| Formula | System | Functional | Remark | Result |
|---|---|---|---|---|
| bare W(110) slab | reaction Hf(NMe2)4 → C8H23HfN4* + H* (by C-H scission; Hf(NMe2)4 = tetrakis(dimethylamido)hafnium) at a full inhibitor layer of ethanethiol (bound by EtSH → C2H5S* + ½ H2; 6.1 per nm²), less one molecule per cell,, lateral cell area 1.48 nm², under 10 Pa of gas | transition-state theory on r2SCAN+rVV10 | not checked against measurements; the inhibitors move aside, over an unknown barrier; with estimated vibrations | Arrhenius activation energy at 250 °C, relative to the adsorbed state 0.79 eV; log10(A / s⁻¹) for the reaction from the adsorbed state at 250 °C 8.5; common logarithm of the forward reaction rate coefficient (per second, from the adsorbed state) at 250 °C 0.9; common logarithm of the rate coefficient for the reverse process (per second) at 250 °C 2.1; log10 of the fraction of impinging molecules that react at 250 °C -12.6 |
| bare Cu(111) slab | reaction RuO4 → RuO3* + O* at a full inhibitor layer of butylamine (bound by BuNH2 → C4H10N* + ½ H2; 6.1 per nm²), less one molecule per cell,, lateral cell area 1.48 nm², under 10 Pa of gas | transition-state theory on optB88-vdW//r2SCAN+rVV10 | not checked against measurements; from a constrained structure, not a true saddle; with estimated vibrations | Arrhenius activation energy at 250 °C, relative to the adsorbed state 0.80 eV; common logarithm of the forward reaction rate coefficient (per second, from the adsorbed state) at 250 °C 5.5; common logarithm of the rate coefficient for the reverse process (per second) at 250 °C 12.5; base-10 logarithm of the per-site forward rate in s⁻¹ at 250 °C, assuming no reverse reaction 4.2 |
| bare Ru(0001) slab | reaction Si(nPr)(OMe)3 → C6H15O3Si* + H* (by C-H scission; Si(nPr)(OMe)3 = trimethoxy(propyl)silane), lateral cell area 1.01 nm², under 10 Pa of gas | transition-state theory on rev-vdW-DF2//r2SCAN+rVV10 | this method missed its lab check on sticking probabilities; with estimated vibrations | Arrhenius activation energy at 250 °C, relative to the adsorbed state 0.37 eV; common logarithm of the forward reaction rate coefficient (per second, from the adsorbed state) at 250 °C 7.4; common logarithm of the rate coefficient for the reverse process (per second) at 250 °C 3.7; log10 of the fraction of impinging molecules that react at 250 °C -0.2 |
| H-covered Si0.5Ge0.5(100)-(2×1) in which both atoms of every dimer carry one H each | reaction Ge-H* + Ru(tmm)(CO)3 → Ge-Ru(CO)3(tmm·H)* (Ru(tmm)(CO)3 = tricarbonyl(trimethylenemethane)ruthenium), lateral cell area 1.22 nm², under 10 Pa of gas | transition-state theory on rev-vdW-DF2//r2SCAN+rVV10 | this method missed its lab check on sticking probabilities; from a constrained structure, not a true saddle; one random arrangement of the alloy; with estimated vibrations | Arrhenius activation energy at 250 °C, relative to the adsorbed state 1.36 eV; common logarithm of the forward reaction rate coefficient (per second, from the adsorbed state) at 250 °C -0.9; common logarithm of the rate coefficient for the reverse process (per second) at 250 °C -5.1; log10 of the fraction of impinging molecules that react at 250 °C -15.0 |
| amorphous Si3N4, surface groups: 4.3 NH2/nm² + 4.3 NH/nm² | reaction [C4H11O3Si]* + Ru(tmm)(CO)3 → [C4H11O3Si]Ru(tmm)(CO)2* + CO (Ru(tmm)(CO)3 = tricarbonyl(trimethylenemethane)ruthenium) at a full inhibitor layer of butyltrihydroxysilane (bound by Si(nBu)(OH)3 + NH2* → SiC4H11O3* + NH3; 3.4 per nm²), less one molecule per cell,, lateral cell area 1.16 nm², under 10 Pa of gas | transition-state theory on r2SCAN+rVV10 | not checked against measurements; its edge-sharing tetrahedra may be unusually reactive; one patch of a glass that a learned potential made; the reference layer relaxed to a lower form; the slab has a lower form; with estimated vibrations | Arrhenius activation energy at 250 °C, relative to the adsorbed state 1.86 eV; log10(A / s⁻¹) for the reaction from the adsorbed state at 250 °C 13.5; common logarithm of the forward reaction rate coefficient (per second, from the adsorbed state) at 250 °C -4.4; common logarithm of the rate coefficient for the reverse process (per second) at 250 °C 9.8; log10 of the fraction of impinging molecules that react at 250 °C -16.0 |
| a-HfO2 (6.7 OH/nm²) | reaction Hf(NO3)4 → Hf(NO3)3* + NO3*, lateral cell area 1.19 nm², under 10 Pa of gas | transition-state theory on ωB97M-V//r2SCAN+rVV10 | r2SCAN+rVV10 missed its lab check on sticking probabilities; a higher saddle may lie on the way; a lower, reacted state exists; one patch of a glass that a learned potential made | Arrhenius activation energy at 250 °C, relative to the adsorbed state 0.20 eV; common logarithm of the forward reaction rate coefficient (per second, from the adsorbed state) at 250 °C 11.8; common logarithm of the rate coefficient for the reverse process (per second) at 250 °C 8.2; base-10 logarithm of the per-site forward rate in s⁻¹ at 250 °C, assuming no reverse reaction 4.0 |
| a-SiO2 (4.1 OH/nm²) | reaction O-H* + MoO2Cl2 → O-MoO2Cl* + HCl at a full inhibitor layer of (dimethylamino)trimethylsilane (bound by SiMe3(NMe2) + H* → SiC3H9* + C2H7N; 2.8 per nm²), less one molecule per cell,, lateral cell area 1.45 nm², under 10 Pa of gas | transition-state theory on r2SCAN+rVV10 | not checked against measurements; one patch of a glass that a learned potential made; the slab has a lower form; with estimated vibrations | Arrhenius activation energy at 400 °C, relative to the adsorbed state 0.81 eV; log10(A / s⁻¹) for the reaction from the adsorbed state at 400 °C 13.2; common logarithm of the forward reaction rate coefficient (per second, from the adsorbed state) at 400 °C 7.2; common logarithm of the rate coefficient for the reverse process (per second) at 400 °C 9.5; −kB d ln k_des/d(1/T) of the gaseous product at 400 °C 0.34 eV; base-10 logarithm of the Arrhenius A factor for release of the gaseous product from the surface, in s⁻¹, at 400 °C 15.0 |
| amorphous Al2O3 with 7.2 OH per nm² | reaction [C2H3O2]* + MoCp2H2 → H* + [C2H3O2]MoH(C5H5)2* (MoCp2H2 = bis(cyclopentadienyl)dihydridomolybdenum) at a full inhibitor layer of acetic acid (bound by AcOH + OH* → C2H3O2* + H2O; 5.4 per nm²), less one molecule per cell,, 1.11 nm² cell, gas at 10 Pa | transition-state theory on optB88-vdW//r2SCAN+rVV10 | not checked against measurements; from a constrained structure, not a true saddle; one patch of a glass that a learned potential made; the reference layer relaxed to a lower form; the slab has a lower form; with estimated vibrations | Arrhenius activation energy at 250 °C, relative to the adsorbed state 1.97 eV; common logarithm of the forward reaction rate coefficient (per second, from the adsorbed state) at 250 °C -6.7; common logarithm of the rate coefficient for the reverse process (per second) at 250 °C 10.6; base-10 logarithm of the per-site forward rate in s⁻¹ at 250 °C, assuming no reverse reaction -11.1 |
| bare Mo(110) slab | reaction Hf(NMe2)4 → C8H23HfN4* + H* (by C-H scission; Hf(NMe2)4 = tetrakis(dimethylamido)hafnium) at a full inhibitor layer of 3-hexyne (bound by hexyne → C6H9* + ½ H2; 3.3 per nm²), lateral cell area 1.54 nm², under 10 Pa of gas | transition-state theory on optB88-vdW//r2SCAN+rVV10 | not checked against measurements; with estimated vibrations | Arrhenius activation energy at 250 °C, relative to the adsorbed state 2.31 eV; common logarithm of the forward reaction rate coefficient (per second, from the adsorbed state) at 250 °C -13.1; log10 of the fraction of impinging molecules that react at 250 °C -24.5 |
| Si(100)-(2×1), with one Cl on each dimer atom | reaction MoO2Cl2 → MoO2Cl2(Cl)* (in which the surface's Si-Cl bond parts, with what it took from the surface in brackets), 1.18 nm² cell, gas at 10 Pa | transition-state theory on HSE06-D3(BJ)//r2SCAN+rVV10 | r2SCAN+rVV10 missed its lab check on sticking probabilities | Arrhenius activation energy at 250 °C, relative to the adsorbed state 0.51 eV; common logarithm of the forward reaction rate coefficient (per second, from the adsorbed state) at 250 °C 6.0; common logarithm of the rate coefficient for the reverse process (per second) at 250 °C 6.3; base-10 logarithm of the per-site forward rate in s⁻¹ at 250 °C, assuming no reverse reaction -3.2 |
| TiN(111) with θ(O) = 1 at the next N sites and θ(H) = 1/3 on top of the O | reaction O-H* + MoCl5 → O-MoCl4* + HCl at a full inhibitor layer of trimethoxy(propyl)silane (bound by Si(nPr)(OMe)3 + H* → SiC5H13O2* + CH4O; 1.8 per nm²), less one molecule per cell,, lateral cell area 1.62 nm², under 10 Pa of gas | transition-state theory on r2SCAN+rVV10 | not checked against measurements; each molecule is taken to wait as the bound ion; the adsorbed precursor is ionized, so this holds only at about one per cell; with estimated vibrations | Arrhenius activation energy at 400 °C, relative to the adsorbed state 0.50 eV; log10(A / s⁻¹) for the reaction from the adsorbed state at 400 °C 13.4; common logarithm of the forward reaction rate coefficient (per second, from the adsorbed state) at 400 °C 9.6 |